Q: What does r²SCAN give for SrAu2Al2 in #139?
A: The free-carrier plasma frequency is 5.76 eV, the rms Fermi velocity ⟨v_F²⟩^(1/2) is 7.48 ×10⁵ m/s, the λ × ρ_0 is 12.0 ×10⁻¹⁶ Ω m², the minimum plasma frequency is 4.40 eV, the largest principal value of ω_p is 6.33 eV and the ρλ product along the best axis is 9.96 ×10⁻¹⁶ Ω m².

Task: estimate the r²SCAN result for Sc8C3P2 in #12.
Answer: free-carrier plasma frequency 1.73 eV, rms Fermi velocity ⟨v_F²⟩^(1/2) 1.94 ×10⁵ m/s, λ × ρ_0 34.5 ×10⁻¹⁶ Ω m², minimum plasma frequency 1.24 eV, largest principal value of ω_p 1.97 eV and ρλ product along the best axis 26.7 ×10⁻¹⁶ Ω m²

Q: What does r2SCAN+rVV10 give for La2YP3 in #164?
A: The free-carrier plasma frequency is 0.72 eV, the rms Fermi velocity ⟨v_F²⟩^(1/2) is 3.47 ×10⁵ m/s and the λ × ρ_0 is 356 ×10⁻¹⁶ Ω m².

Task: estimate the r²SCAN result for NbV3Ga2 in #12.
Answer: free-carrier plasma frequency 2.43 eV, rms Fermi velocity ⟨v_F²⟩^(1/2) 2.46 ×10⁵ m/s, λ × ρ_0 21.8 ×10⁻¹⁶ Ω m², minimum plasma frequency 2.28 eV, largest principal value of ω_p 2.63 eV and ρλ product along the best axis 18.8 ×10⁻¹⁶ Ω m²

Task: estimate the r²SCAN result for Mg6RhCu2 in #164.
Answer: free-carrier plasma frequency 6.46 eV, rms Fermi velocity ⟨v_F²⟩^(1/2) 8.85 ×10⁵ m/s, λ × ρ_0 10.7 ×10⁻¹⁶ Ω m², minimum plasma frequency 6.07 eV, largest principal value of ω_p 6.65 eV and ρλ product along the best axis 10.2 ×10⁻¹⁶ Ω m²

Task: estimate the r²SCAN result for Hf2RuRh in #225.
Answer: free-carrier plasma frequency 5.34 eV, rms Fermi velocity ⟨v_F²⟩^(1/2) 4.95 ×10⁵ m/s and λ × ρ_0 9.06 ×10⁻¹⁶ Ω m²

Task: estimate the r²SCAN result for SrNi2Si in Pmmn.
Answer: free-carrier plasma frequency 4.00 eV, rms Fermi velocity ⟨v_F²⟩^(1/2) 5.82 ×10⁵ m/s, λ × ρ_0 19.0 ×10⁻¹⁶ Ω m², minimum plasma frequency 1.12 eV, largest principal value of ω_p 4.85 eV and ρλ product along the best axis 12.5 ×10⁻¹⁶ Ω m²

Task: estimate the r²SCAN result for Eu5Si3O12F in #2.
Answer: free-carrier plasma frequency 0.16 eV, rms Fermi velocity ⟨v_F²⟩^(1/2) 0.09 ×10⁵ m/s, λ × ρ_0 190 ×10⁻¹⁶ Ω m², minimum plasma frequency 0.12 eV, largest principal value of ω_p 0.20 eV and ρλ product along the best axis 130 ×10⁻¹⁶ Ω m²